| compound | symmetry | method | average longitudinal optical (LO) phonon energy [meV] |
|---|---|---|---|
| Mg2VN3 | Cmc21 | r2SCAN | 90 |
| Ba4P3 | Pbam | r²SCAN+rVV10 and r²SCAN | 24 |
| Hf₂N₂S | P3̄m1 | r2SCAN | 60 |
| BaLaCuSe₃ | Pnma | r²SCAN+rVV10 and r²SCAN | 22 |
| ordered ZnTe₀.₁₂₅Se₀.₈₇₅ | F4̄3m | r2SCAN | 30 |
| BeAl2SiN4 | I-42m | r2SCAN | 115 |
| AlSiP | P3m1 | r2SCAN | 58 |
| CaAu₂F₁₂ | C2 | r²SCAN+rVV10 and r²SCAN | 41 |
| ordered MgSe₀.₇₅S₀.₂₅ | Pmn2₁ | r²SCAN+rVV10 and r²SCAN | 45 |
| PtN₂S₂ | C2/m | r²SCAN+rVV10 and r²SCAN | 37 |
| IrPTe | P2₁3 | r2SCAN | 34 |
| SrCuScTeSe₂ | Cmcm | r²SCAN+rVV10 and r²SCAN | 25 |
| BiAlTeO₆ | P312 | r2SCAN | 57 |
| Nb₂RuPtSn₂ | I4̄2d | r2SCAN | 31 |
| TiGeTe4 | Cmc21 | r²SCAN+rVV10 and r²SCAN | 16 |
| tungsten sulfoselenide (WSeS) | P6̄m2 | r²SCAN+rVV10 and r²SCAN | 32 |
| CaMg₂As₂ | P3̄m1 | r2SCAN | 33 |
| BaSr₂S₃ | P3̄m1 | r²SCAN+rVV10 and r²SCAN | 35 |
| Ga5As3Se3 | Pmm2 | r²SCAN+rVV10 and r²SCAN | 27 |
| AgScSeS | R3m | r2SCAN | 33 |
| half-Heusler TiPtSn | F4̄3m | r2SCAN | 29 |
| Ba₂MgHfS₅ | Cmc2₁ | r²SCAN+rVV10 and r²SCAN | 28 |
| hexagonal zinc indium sulfide | P6₃mc | r²SCAN+rVV10 and r²SCAN | 33 |
| SrMo₂O₄(AsO₄)₂ | P2₁/c | r2SCAN | 52 |